Compound, Space group, System, Theory, Result
Ca2Ge3, C2/m, -, r2SCAN, density of states within about 0.2 eV of the Fermi level 0.488 states/eV per atom
ordered Ta0.25Nb0.75Mo, Pmmm, +1.6% [010] uniaxial strain, HSE06, "density of states within about 0.2 eV of the Fermi level 0.555 states/eV per atom; energy relative to the unstrained cell 1.385 meV/atom; uniaxial stress, positive in tension 2.111 GPa"
Cu2NiSiS3Te, Cm, -, r2SCAN, density of states within about 0.2 eV of the Fermi level 0.310 states/eV per atom; spin polarisation near the Fermi level -74.64 %; largest spin moment on one atom 1.207 μB
V3Al, P4/mmm, -, LDA, density of states within about 0.2 eV of the Fermi level 0.767 states/eV per atom; mean Fermi velocity 2.752 10⁵ m/s